Simulation summary

Q: What does r2SCAN+U give for LiAg3Mn2O6 [C2/m]?
A: The modulus of rigidity (G) is 46 GPa and the E-modulus is 124 GPa.

Task: estimate the r2SCAN+rVV10 result for cubic La$_3$YO$_6$ (lanthanum yttrium oxide) [Ia$\bar{3}$, no. 206].
Answer: modulus of rigidity (G) 45 GPa and E-modulus 121 GPa

Task: estimate the r2SCAN+rVV10 result for hexagonal K$_6$Na$_3$AlSb$_4$ (potassium sodium aluminum antimonide) [P6$_3$/mmc, no. 194].
Answer: modulus of rigidity (G) 12 GPa and E-modulus 30 GPa

Q: What does r2SCAN give for orthorhombic intermetallic Co$_3$RuGa$_4$ [Pmmm, no. 47]?
A: The modulus of rigidity (G) is 100 GPa and the E-modulus is 253 GPa.